{"formula": "monoclinic (P21/c) HfO2 with La on 12.5% of the cation sites and compensating vacancies on 3.12% of the O sites, with the dopants filling adjacent cation planes in turn, normal to the polar phase's a axis", "case": "stress-free, Hf28La4O62 cell", "xc": "r²SCAN+rVV10", "CN_eff(La)": 6.3, "mean bond distance of La to its bonded neighbours [Å]": 2.404, "CN_eff(Hf)": 6.4, "mean bond distance of Hf to its bonded neighbours [Å]": 2.119, "CN_eff(O)": 3.2, "mean bond distance of O to its bonded neighbours [Å]": 2.133}